{"formula": "Zn2TeS", "sg": "P-4m2", "xc": "r²SCAN+rVV10", "calculated Eg [eV]": 1.39, "expt.": "ZnS0.5Te0.5 (alloy): band gap = 2.36 eV"}
{"formula": "As3 Y4", "sg": "No. 166", "xc": "r2SCAN", "ρ(300 K) for 8 nm × 8 nm wire (r2SCAN, SOC-corrected where applicable) [micro-ohm cm]": 69.3, "r2SCAN Drude scattering time τ of electrons at room temperature, including any SOC correction [fs]": 19.6, "phonon-limited resistivity at 77 K from the Ziman formula (r2SCAN, including any spin-orbit correction) [micro-ohm cm]": 8.81, "intraband plasma energy at the r2SCAN level [eV]": 2.25, "relative increase in electron-phonon resistivity with temperature at room temperature in r²SCAN (spin-orbit correction included, if any) [% per K]": 0.354, "maximum-to-minimum directional resistivity ratio from r2SCAN with any spin-orbit coupling correction": 5.97}
{"formula": "chalcopyrite LiInTe2", "sg": "No. 122", "xc": "G₀W₀@r²SCAN (with r²SCAN's spin-orbit coupling added)", "lowest direct bandgap relative to the fundamental bandgap (one-shot GW with spin-orbit interaction) [eV]": 0.00}
{"formula": "MgSi2", "sg": "P4332", "case": "(211) surface", "xc": "r2SCAN", "remark": "perhaps lowered by a distortion", "surface energy γ [J/m²]": 0.41}
{"formula": "Co5 Ti3", "sg": "No. 229", "xc": "r2SCAN", "average volume per atom [Å3/atom]": 12.6}
{"formula": "NaAu4In2", "sg": "I4/mcm", "xc": "isotropic Eliashberg theory in r²SCAN", "superconducting critical temperature Tc (isotropic Migdal–Eliashberg, r2SCAN) [K]": 1.0}
{"formula": "CaLa4Mo2O12", "sg": "C2/m", "xc": "r²SCAN+U", "average volume per atom [Å3/atom]": 15.2}
{"formula": "Al2SnTe", "sg": "I-42d", "xc": "r²SCAN+rVV10", "average volume per atom [Å3/atom]": 30.0}
{"formula": "Ga2 Se5", "sg": "No. 15", "xc": "r²SCAN, averaged at 300 K, over all directions", "average effective mass of holes [m_e]": 1.06}
{"formula": "Ba3Au4Sn4", "sg": "Immm", "case": "(019) surface", "xc": "r2SCAN", "remark": "perhaps lowered by a distortion", "surface energy γ [J/m²]": 0.61}
{"formula": "Pt1 Sc4 Te1", "sg": "No. 62", "xc": "r2SCAN", "average volume per atom [Å3/atom]": 21.9}
{"formula": "Sc3CrO6", "sg": "R-3", "xc": "r2SCAN", "phonon mean free path at which the normalized cumulative κL reaches 0.5 (BTE with r2SCAN, T = 300 K) [nm]": 63.7, "Γ_4ph/Γ_total of heat-carrying phonons at room temperature (r2SCAN, BTE) [%]": 2.4}